DD-PBE0 on HSE06 geometries gives a defect pair of zirconium-site scandium and zirconium-site tantalum in monoclinic ZrO₂ (charge -1, spin 1/2, about C1 symmetry, nucleus: O with 1 Ta at 2.17 Å and 3 Zr at 2.17 to 2.28 Å, 2.17 Å from the atom with the most spin) an isotropic ¹⁷O hyperfine constant A_iso of 1.54 MHz, a ¹⁷O dipolar hyperfine coupling T (A∥ = a_iso + 2T) of -3.30 MHz, a ¹⁷O quadrupole coupling constant of -1.07 MHz and an integrated spin magnetization in the atom's Voronoi volume of 0.035 electrons.
r2SCAN with semicore states gives a Ga atom (bonded to 5 O at 1.87 to 2.00 Å) in a-GaZnO (Ga:Zn = 5:1) (quenched, defect-free, sample ID 4) (remark: such values missed their lab check; a learned potential made the glass; the sign means little, as η is near 1) a quadrupole interaction constant C_Q of the ⁷¹Ga nucleus of 7.8 MHz.
HSE06 ΔSCF on r2SCAN+rVV10 geometries predicts that a surface Hf atom (bonded to 5 O and N, and to N of the adsorbate; 1.2 Å below the adsorbate-free surface's top heavy atom) beside intact adsorbed NH3 on aminated monoclinic HfO₂(001) slab with 3.8 NH₂ and 3.8 OH per nm², both in bridge sites (at a coverage of 0.95/nm²) (remark: its lab check passed, but had no case like this; the surface is metastable, as it has a lower form; its calibration, in a metal, may not carry over; less sure for a transition metal in a compound) has a binding energy Eb of the hafnium 4f7/2 level with respect to the vacuum level of the surface without adsorbates (calibrated to one measured line) of 20.58 eV.
r2SCAN+rVV10 predicts that the band of the rock of CH3 bonded to N (the 2nd highest in wavenumber of 3 such; 3 modes per cell) at the reacting site after the step N-H* + Hf(NMe2)4 → N-Hf(NMe2)3* + HNMe2 on AlN(10-10) passivated with one NH₂ group on every outermost Al and one H atom on every outermost N (0.9 nm² supercell) (remark: noisy force constants; the product may have lower forms) has a harmonic vibrational frequency (intensity-weighted average) of 1156 cm-1 and a vibrational wavenumber in the harmonic approximation with hydrogen exchanged for deuterium of 922 cm-1.
HSE06-D3(BJ)//r2SCAN+rVV10 gives the reaction Ga* + 3 F* + 2 PMe3(g) → GaF3(PMe3)2(g) at the added Ga atom (originally bonded to 6 F) on GaF₃(01-12) with an extra GaF₃ formula unit (surface unit cell of 2.01 nm²) (remark: not checked against measurements) an overall reaction energy per atom removed of -0.02 eV.
HSE06 + one-dimensional multiphonon theory predicts that a defect pair of zinc-site aluminum and an indium vacancy in monoclinic indium gallium zinc oxide (InGaZnO₄) [P2/m] (cation-ordered structure, In site coordinated by 6 O, average distance 2.19 Å, total magnetic moment 2 μB for q = 0 and 1 μB for q = -1) (remark: one charge is never the lowest (negative U); the same atoms are lower as another defect; the spin is unsure; the carrier changes its orbital on the way; from an extrapolated curve; such values missed their lab check badly, and real capture can be far faster) has an electron-capture cross section of the 0 charge state at 300 K, direct multiphonon process of 1.3e-17 cm², an electron-capture cross section of the 0 charge state at 150 K, direct multiphonon process of 2.9e-18 cm², an electron-capture cross section of the 0 charge state at 450 K, direct multiphonon process of 3.1e-17 cm², an electron capture coefficient Cn at 300 K by direct multiphonon capture, initial charge state 0 of 2.9e-10 cm³/s and a thermal activation energy of σn near 300 K, electron capture at q = 0 of 0.06 eV.
harmonic transition-state theory on optB88-vdW//rev-vdW-DF2 predicts that the reaction MoCp2Cl2* → Mo(cyclo[CCHCHCHCH])CpCl2* + H* on Mo(110) precovered with 1.7 (Cp) per nm² (1.75 nm² surface supercell) (remark: the same calculation in rev-vdW-DF2 missed its lab check on clean surfaces' barriers; an adsorbed state may be short-lived; the barrier may be too low, as DFT didn't follow the whole path; may be too fast, as any rise to the separated fragments isn't counted) has a log10 k_fwd (s⁻¹) at 200 °C of 10.3, a log10 k_fwd (s⁻¹) at 300 °C of 10.7 and a log10 k_fwd (s⁻¹) at 400 °C of 11.1.
PBEsol ΔSCF on r2SCAN+rVV10 geometries gives a surface Ti atom (bonded to 5 N, and to F of the adsorbate; 0.1 Å above the adsorbate-free surface's top heavy atom) beside reacted CF (split into C (on N and Ti) and F (on Ti)) on bare TiN(100) (coverage 0.86 per nm²) (remark: its lab check passed, but had no case like this; its calibration, in a metal, may not carry over; other products may be lower) a Ti 2p3/2 core-level binding energy (CLBE, Fermi-level reference, aligned to one measured peak) of 455.52 eV.
rev-vdW-DF2 gives Al(CH3CH(CH2)CH3) adsorbed on Al-terminated NiAl(100) a net Bader charge of the adsorbate of 0.24 e, a work function shift on adsorption at 1 adsorbate per 1.0 nm² of 0.06 eV and a highest unscaled harmonic adsorbate frequency ω_max of 2997 cm-1.
binary-encounter-Bethe (BEB) theory on G0W0 levels//ωB97X-D3(BJ) gives gaseous Ru(NH2)2 (name: diamidoruthenium) (remark: not checked against measurements; a ground state's spin is unsure) a σ_ion (total, electron impact, 50 eV) of 13.1 Å², a σ_ion (total, electron impact, 70 eV) of 13.6 Å², a σ_ion (total, electron impact, 100 eV) of 13.2 Å², a σ_ion (total, electron impact, 200 eV) of 10.6 Å², a σ_ion (total, electron impact, 500 eV) of 6.28 Å² and a σ_ion (total, electron impact, 1000 eV) of 3.82 Å².
PBEsol on r2SCAN geometries gives beryllium interstitial migration in cubic hafnium nitride (HfN) [Fm-3m] (remark: not checked against measurements) a barrier to long-range 3D migration of 1.42 eV, a transition-state solution energy of Be, highest saddle, vs. elemental bulk Be of 6.59 eV, an energy of the true interstitial relative to the lowest-energy configuration, in which it occupies a host site of 0.00 eV and an interstitial migration energy Em along a path that never takes a substitutional site of 1.42 eV.
ωB97X-D3(BJ) predicts that the transition state of the gas-phase ligand exchange Rh(acac)(cod) + SiH(CH3)3 → RhH(cod) + Si(CH3)3(OC(CH3)(CHC(CH3)(O))) (singlet path; acac: acetylacetonate, cod: 1,5-cyclooctadiene) has a magnitude of the imaginary wavenumber of 116 cm-1, a Rh–Si bond length (additional bond between the reactants) of 2.83 Å, a MBO(Rh–Si) for the additional bond between reactants 1 and 2 of 0.20 and a Hirshfeld partial charge summed over the first reactant's atoms of 0.09 e.
r2SCAN+rVV10 + transition-state theory with a kT/h prefactor predicts that a Si dangling bond (backed by two Si and one O) near the interface of HfO2 on Si(001) (0.4 Å into the Si from interface 1, the upper (001) face of Si against HfO2, total charge 0, reaction: Si-F + H2O → Si-OH + HF) (remark: one path at one site in one model; an end point may not be fully relaxed; more than one step, with one saddle converged; not checked against measurements) has a log10 kf (kf in s⁻¹, ZPE-corrected) at 125 °C of 5.1 and a log10 kf (kf in s⁻¹, ZPE-corrected) at 400 °C of 8.5.
CCSD(T)//ωB97X-D3(BJ) predicts that the gas-phase dissociative ionization e⁻ + TiCpF2 → TiCpF + F⁺ + 2 e⁻ (remark: not checked against measurements) has a reaction threshold energy from thermochemistry at 0 K of 23.59 eV.
r2SCAN+rVV10 predicts that t-Hf₀.₅Zr₀.₅O₂ (P42/nmc) co-doped on the anion sublattice with 3.12% N and 3.12% F (0 GPa, Hf₁₆Zr₁₆O₆₀N₂F₂ quasirandom supercell, single configuration) (remark: not checked against measurements; the tetragonal cell is distorted, and is tetragonal only on average) has a Hill bulk modulus, BH of 187 GPa and a VRH shear modulus of 69 GPa.
r2SCAN+rVV10 on r2SCAN geometries gives a single Ag impurity atom in glassy SiOₓ with x = 1.5 (averaged over the lowest-energy site in each cell) (remark: not checked against measurements; the glass is a bond-switching model; charge or spin leaves the guest in some cells) a (+/0) level relative to the valence band maximum of 1.40 eV and an acceptor ionization energy (0/-) of 2.13 eV.
transition-state theory on r2SCAN+rVV10 gives one He atom in a-Y₂Si₂O₇ (remark: not checked against measurements; a learned potential made the glass; uncertain by an order of magnitude or more; a real film may be far more permeable) a lg P at 25 °C (permeability P in mol/(m·s·Pa), dilute permeant, median over 5 cells) of -34.9, a lg P at 200 °C (permeability P in mol/(m·s·Pa), dilute permeant, median over 5 cells) of -27.0, a lg P at 400 °C (permeability P in mol/(m·s·Pa), dilute permeant, median over 5 cells) of -23.0 and a lg P at 900 °C (permeability P in mol/(m·s·Pa), dilute permeant, median over 5 cells) of -19.0.
DFT (PBEsol) predicts that a single bismuth atom on the (100) face of copper (remark: the same calculation in r2SCAN+rVV10 missed its lab check on barriers) has a ΔE_hop, easy direction of 0.555 eV and an activation barrier for atomic exchange between the adatom and the surface layer of 1.023 eV.
DFT (r2SCAN) gives a V_O defect in the vicinity of the interface between a-Al₂O₃ and the (11-20) surface of ZnO (4.2 Å from interface 2 in a-Al₂O₃, coordinated by 3 Al) (remark: one site in one model; one charge is only metastable; the same calculation in HSE06 missed its lab check) a thermodynamic charge transition level ε(+1/0) referenced to the ZnO valence band maximum of 1.77 eV.
transition-state theory on PBEsol gives a single Au adatom at an A step (with a square microfacet) of Ru(0001) (remark: the same calculation in r2SCAN+rVV10 missed its lab check on barriers; only a scale, as the barrier is under 3 kT) a k_terrace per path for hopping (T = 250 °C) of 7.9e+10 s⁻¹ and a k_terrace per path for hopping (T = 400 °C) of 1.4e+11 s⁻¹.
HSE06 ΔSCF on r2SCAN geometries gives an O atom (neighbours In at 2.04 Å (which has 4 O), In at 2.07 Å (5 O), In at 2.15 Å (5 O); 2.82 Å from the defect) at interstitial H (charge -1; as H on metal; nearest metals Zn at 1.7 Å, In at 1.8 Å, Ga at 2.8 Å, In at 3.3 Å and In at 3.4 Å) in amorphous oxide with a metal composition of In:Ga:Zn = 4:1:1 (remark: not checked against measurements; a learned potential made the glass; usually not the lowest form at this charge; without the cell's charged background, about 0.2 eV higher per unit of positive charge) an O 1s XPS binding energy shift vs. the mean over O atoms in the defect-free film of -0.09 eV.
HISS gives interstitial phosphorus in indium phosphide (InP) (net spin moment: 1 μB for charge 0, 0 μB for charge -1) (remark: such values missed their lab check) a luminescence band width at 0 K for capture of a hole by the defect with charge -1 of 0.14 eV.
rev-vdW-DF2 gives H adatom on Si-terminated CoSi₂(111) at an Si precoverage of 6.1 nm⁻² (1.49 nm² surface supercell) (remark: the surface itself rearranges) a net Bader charge of the adsorbate of -0.62 e, an adsorption-induced work function change of -0.16 eV and a highest unscaled harmonic adsorbate frequency ω_max of 2051 cm-1.
BEEF-vdW on rescaled rev-vdW-DF2 geometries predicts that the Pd_Ni substitutional defect 3.8 Å beneath the Ni-terminated (100) surface of δ-Ni₂Si (lattice parameters b < a < c) (remark: the same calculation in rev-vdW-DF2 missed its lab check on pure metals; the clean slab may be magnetic) has a substitution energy of Pd for Ni relative to solid Pd and ferromagnetic bulk Ni of 0.31 eV.
HISS gives gallium-site iridium in gallium arsenide (GaAs) (net spin moment: 0 μB for charge +2, 1 μB for charge +1) (remark: such values missed their lab check) a 0 K emission peak width (FWHM) for capture of a CBM electron by the +2 charge state of 0.13 eV.
r2SCAN+rVV10//rev-vdW-DF2 gives Rh(acac)(CO)2 adsorbed on Rh(211) precovered with 7.9 NH per nm² (1.78 nm² cell, acac: acetylacetonate) (remark: the same calculation in rev-vdW-DF2 missed its lab check on clean surfaces; the slab's lower magnetic state isn't used) an adsorption energy E_ads (negative = bound) of -2.25 eV.
optB86b-vdW predicts that a 3-layer stack of α-In2Se3-type In2S3 (fourfold side down) in AbBcA BcCaB CaAbC stacking (stacking sequence read from the bottom up, capital letters denote anions) (remark: not checked against measurements; rough, as the gap is nearly or fully closed) has an atom-averaged electrostatic potential of layer 2 minus that of layer 1 (counting from the bottom) of -761.5 mV and an atom-averaged electrostatic potential of layer 3 minus that of layer 2 (counting from the bottom) of -738.4 mV.
B3LYP-D4/C-PCM gives aqueous Ge(OH)2-Si on an edge of a ten-atom cage cut from silicon and capped with H, as on a (100) face, with Si elsewhere (initial state, bond at the dash not yet attacked) a Ge–Si distance to the leaving group of 2.410 Å.
r2SCAN+rVV10 predicts that w-Zn₀.₆₇Mg₀.₃₃O with 8.33% La and 4.17% compensating vacancies on the cation sublattice (stress-free, one Zn₂₆Mg₁₆La₄O₄₈ SQS, homogeneous ferroelectric reversal along the path through the layered-hexagonal nonpolar reference) (remark: includes an atom's hop to another site) has an average relative displacement of anions and cations on polarization reversal of 1.215 Å and a path-averaged dynamical charge of the anion of -2.01 e.
r2SCAN ΔSCF on HSE06 geometries gives a Hf atom (bonded to 7 O at 1.96 to 2.40 Å; 0.3 Å into the amorphous SiO2 from the SiO2/HfO2 interface nearest the channel's lower face) in a stack of HfO2/SiO2 on Si0.5Ge0.5(001) strained to Si (remark: atoms' shifts narrowly missed their lab check; one small model of the interface; the alloy is an ordered stand-in; a final state kept from drawing electrons into an empty level; the frozen core made Hf's shifts 21% too large in test molecules; includes this model's interface dipole) a Hf 4f core-level shift with respect to the mean binding energy in the a-HfO₂ interior of 0.06 eV.
BEEF-vdW + harmonic transition-state theory on rescaled rev-vdW-DF2 geometries and vibrations gives outward H diffusion at the Si/Ti-terminated (131) facet of C54-TiSi₂ (axes a < b < c, the most weakly bound atom of an adsorbed layer of 9.5 H atoms/nm² (7 per cell), with the others left on the surface, from its most stable site up to 2.15 Å deep to that on the surface, no tunneling) (remark: not checked against measurements) a log₁₀(k/s⁻¹) at 200 °C of 11.2, a log₁₀(k/s⁻¹) at 300 °C of 11.5 and a log₁₀(k/s⁻¹) at 400 °C of 11.8.
PBEsol on HSE06 geometries predicts that Tc on Ti's site in rutile TiO2 [P42/mnm] (charge -2, spin 3/2, about Cs symmetry, nucleus: O with 3 Ti at 1.87 to 2.03 Å, 4.58 Å from the atom with the most spin) (remark: this charge is never the stable one) has an isotropic ¹⁷O hyperfine constant A_iso of 1.52 MHz, a ¹⁷O dipolar hyperfine coupling T (A∥ = a_iso + 2T) of -0.71 MHz and an integrated spin magnetization in the atom's Voronoi volume of 0.012 electrons.